Calculated properties

[r2SCAN] Mo₃Si (Pm3̄n, #223), Cr₃Si-type crystal, [100] shear loading on (011), cell otherwise free to relax: shear modulus G at small strain = 119 GPa
[r2SCAN] HfO₂ (Pca2₁, #29), polar o-phase (b < c < a setting), (110)[001] shear, remaining stresses relaxed: shear modulus G at small strain = 99 GPa
[r2SCAN] NbSi₂ (P6₂22, #180), C40-type structure, fully relaxed shear deformation in the (0001)[011̄0] system: shear modulus G at small strain = 146 GPa